PBE+D3(BJ) gives trigonal titanium disulfide in P-3m1, #164 an average Fermi velocity of 3.307 10⁵ m/s.
PBE predicts that cubic cesium strontium bromide in Pm-3m, #221 (with the lattice vectors of CsCaBr3) has a VRH Poisson's ratio of 0.336.
HSE03 gives monoclinic ordered Ge0.25Si0.75 in P2_1/m, #11 (at 3 GPa) a calculated band-gap energy of 0.65 eV.
LDA gives tetragonal In2NAs in P-4m2, #115 an elastic constant C44 of 36.61 GPa, a VRH Poisson's ratio of 0.361, an empirically predicted hardness H_V of 4.065 GPa, a longitudinal sound velocity v_l (polycrystalline) of 4.410 km/s, a polycrystalline shear wave velocity of 2.058 km/s and a Debye temperature from elastic constants of 250.8 K.